With PBEsol, we obtain for the band of the rock of CH3 bonded to Si (mixed with the bend of OH bonded to Si; antisymmetric Si-C stretch of CH3 bonded to Si; the highest in wavenumber of 3 such; 11 modes per cell) on amorphous SiO2 with 2.1 OSiMe3 and 2.1 OH per nm² (1.5 nm² cell) (remark: not checked against measurements; one small patch, and a learned potential made the glass; rough, from few k-points) a sum of the two in-plane components of the infrared intensity per cell of 1200 km/mol. With PBEsol, we obtain for the band of the wag of H bonded to Ge and Si (mixed with the torsion of GeH2 bonded to Ge; one mode per cell) at the reacting site after the step Ge2H6(g) → Ge2H5* + H* (at neighbouring atoms of two dimers in one row (bare Si and bare Si)) on Si(001)-2×1 surface without adsorbates (cell covering 2.4 square nanometres) (remark: not checked against measurements; the product may have lower forms; rough, from few k-points) a sum of the two in-plane components of the infrared intensity per cell of 18 km/mol.